{"formula": "underdense amorphous InGaZnO₄ of density 5.24 g/cm³", "case": "O atom (bonded to 1 Ga and 2 Zn; 3.68 Å from the defect) at an O vacancy (charge 0; the missing O was bonded to 2 In and 2 Zn; nearest metals In at 1.8 Å, In at 2.2 Å, Zn at 2.5 Å and Zn at 2.6 Å)", "xc": "r2SCAN", "remark": "such values missed their lab check; a learned potential made the glass", "quadrupole coupling C_Q of ¹⁷O [MHz]": 5.12, "field-gradient asymmetry η": 0.20}